First-principles data

| Compound | Symmetry | System | Theory | Remark | Result |
|---|---|---|---|---|---|
| LiAg5Sb2O8 | P-4 | - | hybrid DFT (HSE06) | doubtful: the cell and its end members may not have kept one structure | alloy formation enthalpy from the P-43n parent compounds Ag3SbO4 and Li3SbO4 3.441 meV per atom |
| InGa6As5Sb2 | Imm2 | at 3 GPa | PET-OMat-S (machine-learned potential) | - | volume 25 Å³/atom |
| InGaSb2O8 | P-1 | - | DFT (PBEsol) | - | ΔHf -1.6 eV/atom |
| TaV2MoO6 | R3 | at 5 GPa | PBEsol+SOC | doubtful | net magnetic moment μ 0.3 μ_B/atom |